formula, system, method, remark, result
"trisilylamine adsorbed on bare Si(100), with buckled dimers (p(2×2))", "coverage 0.85 per nm², reacted: split into Si3NH8 (on Si) and H (on Si), 1 Si-H bond opened", r2SCAN+rVV10, this method missed its lab check; other products may be lower, "adsorption energy with surface reaction, referenced to the gas-phase molecule (exothermic negative) -2.77 eV"
clean molybdenum (110) versus OH-terminated amorphous SiO2 (4.1 OH/nm²), "initial uptake of triethylaluminium after the inhibitor aniline (100 Pa; a layer with a one-molecule gap in each cell wherever it stays), precursor pressure of 10 Pa", transition-state theory on r2SCAN+rVV10 (no better than guessing on published processes), "this method missed its lab check on sticking probabilities; first steps on ideal surfaces, not a film's selectivity; one patch of a glass that a learned potential made; the limits are for a further step that takes 1 s or no time; the slab has a lower form; this approach missed its lab check on selectivity; uptake on Mo(110) may be too high", lower bound on log10(r_uptake on Mo(110) / r_uptake on SiO2) at 350 °C -1.5; upper end of the range of log10(rate on Mo(110) / rate on SiO2) for uptake at 350 °C 0.0
α-cristobalite SiO2(101) surface with 4.9 single silanol groups per nm², "N atom (in C6H19AlN3; bonded to H, 2 C and Al; donating an H bond to O) of reacted Al(NMe2)3 (turned into C6H19AlN3 (with H from the slab, on O)), 0.61 nm⁻² coverage", HSE06 ΔSCF on r2SCAN+rVV10 geometries, "its lab check passed, but had no case like this; other products may be lower", N 1s XPS peak position on a binding-energy scale zeroed at the adsorbate-free surface's vacuum level and calibrated with one measured line 406.45 eV
the reaction O2* → 2 O* on Ru(0001) precovered with 1.9 acac per nm², "1.59 nm² cell, acac: acetylacetonate", harmonic transition-state theory on RPBE//rev-vdW-DF2, "no saddle, as the path falls straight to the products", "log10 of the reverse rate coefficient in s⁻¹ per surface site at 300 °C, for unit coverages of the reacting species -14.1"